Calculated properties

Cr2I2ClBr3, sheet, +0.5% biaxial strain in its plane by r2SCAN → maximum site-projected spin moment 3.096 μ_B, E(ε) − E(0) 0.251 meV atom⁻¹, mean normal membrane stress (tension positive) 0.216 N/m